Calculated properties

WC run on h-TiAl₂ finished: density of electronic states g(E) within roughly 0.2 eV on either side of the Fermi level = 0.440 states/eV per atom
r²SCAN run on WMo (space group Cmme), (010) surface, 4.4 Å film finished: density of electronic states g(E) within roughly 0.2 eV on either side of the Fermi level = 0.892 states/eV per atom
PW91 run on Au₂Ag(010) slab (space group Immm), 8.2 Å thin film finished: density of electronic states g(E) within roughly 0.2 eV on either side of the Fermi level = 0.303 states/eV per atom
PBEsol run on Si5C2Ge3 (space group Imm2) finished: density of electronic states g(E) within roughly 0.2 eV on either side of the Fermi level = 0.106 states/eV per atom